Simulation summary

crystal	space group	functional	result
MgCd3SeTe2S	Pm	DFT-HSE06	mean atomic volume 30.6 Å3/atom
tetragonal CdCaGe	#129	r2SCAN-L	calculated band gap E_g 0.00 eV
tetragonal AgRbS	#129	DFT-r2SCAN	mean atomic volume 25.6 Å3/atom
tetragonal SnCuTi2	#123	DFT-PBEsol	c13 108.5 GPa; c33 199.8 GPa; c44 100.2 GPa; unscreened plasma energy averaged over polarisation directions 4.469 eV; Drude plasma frequency for light polarized in the basal plane 4.849 eV; Drude ħω_p (c-axis component) 3.592 eV